We ran GGA-PBEsol on In₂GaP₃ (indium gallium phosphide) [Imm2] (+2.25% shear strain between [010] and [001]) and found that its nearest-neighbor distance averaged over all atoms is 2.419 Å, its minimum distance from P to its nearest neighbors is 2.346 Å and its maximum distance from P to its first-shell neighbors is 2.555 Å.

When Cd₃SeTe₂ [I4̄m2] (-3.6% uniaxial strain along [100], other dimensions held) is calculated with GGA-PBEsol, the nearest-neighbor distance averaged over all atoms is 2.699 Å, the minimum distance from Cd to its nearest neighbors is 2.631 Å and the maximum distance from Cd to its first-shell neighbors is 2.767 Å.

When MgCu2VO4 [P-6m2] (-1.5% biaxial strain in the (0001) plane, other dimensions held) is calculated with GGA-PBE, the nearest-neighbor distance averaged over all atoms is 1.921 Å, the minimum distance from V to its nearest neighbors is 1.871 Å and the maximum distance from V to its first-shell neighbors is 1.881 Å.

We ran GGA-PBEsol on BiNbO4 [Pnna] (+1.5% shear strain between [100] and [010]) and found that its nearest-neighbor distance averaged over all atoms is 1.949 Å, its minimum distance from Bi to its nearest neighbors is 2.146 Å and its maximum distance from Bi to its first-shell neighbors is 2.318 Å.

When monoclinic aluminium niobate (+5.4% shear strain between [001] and [010]) is calculated with GGA-PBEsol, the nearest-neighbor distance averaged over all atoms is 1.860 Å, the minimum distance from Al to its nearest neighbors is 1.856 Å and the maximum distance from Al to its first-shell neighbors is 1.978 Å.

We ran GGA-PBEsol on a nanosheet of caesium sulfide and found that its nearest-neighbor distance averaged over all atoms is 3.342 Å, its vertical distance between the top and bottom atoms is 3.018 Å, its cell parameter a is 5.165 Å and its ⟨dNN⟩ (S site, 6-fold coordination) is 3.342 Å.

When RbInPdO₃ (rubidium indium palladium oxide) [Imm2] (on the lattice of RbDyPdO3) is calculated with GGA-PBEsol, the nearest-neighbor distance averaged over all atoms is 2.091 Å and the ⟨dNN⟩ (In site, 3-fold coordination) is 2.236 Å.

We ran r²SCAN on a nanosheet of WMoS₂Te₂ (+1% biaxial strain in its plane) and found that its nearest-neighbor distance averaged over all atoms is 2.512 Å, its vertical distance between the top and bottom atoms is 3.636 Å, its minimum distance from Mo to its nearest neighbors is 2.442 Å and its maximum distance from Mo to its first-shell neighbors is 2.735 Å.

We ran GGA-PBEsol on a nanosheet of CdCu₃O₄ (cadmium copper oxide) and found that its nearest-neighbor distance averaged over all atoms is 1.932 Å, its vertical distance between the top and bottom atoms is 1.069 Å, its cell parameter a is 3.907 Å, its b is 7.814 Å and its ⟨dNN⟩ (Cu site, 4-fold coordination) is 1.945 Å.

When a nanosheet of WReO₆ (tungsten rhenium oxide) is calculated with GGA-PBEsol, the nearest-neighbor distance averaged over all atoms is 1.799 Å, the vertical distance between the top and bottom atoms is 6.256 Å, the cell parameter a is 3.726 Å, the b is 3.750 Å and the ⟨dNN⟩ (Re site, 5-fold coordination) is 1.854 Å.

When Ti2S3Se [P3m1] (on the lattice of Hf2S3Se) is calculated with PBE+D3(BJ), the nearest-neighbor distance averaged over all atoms is 2.491 Å and the ⟨dNN⟩ (Ti site, 6-fold coordination) is 2.506 Å.

When Ga₃Al₂P₃As₂ [R3m] (+4.5% shear strain between [0001] and [1-100]) is calculated with GGA-PBEsol, the nearest-neighbor distance averaged over all atoms is 2.381 Å, the minimum distance from Al to its nearest neighbors is 2.367 Å and the maximum distance from Al to its first-shell neighbors is 2.437 Å.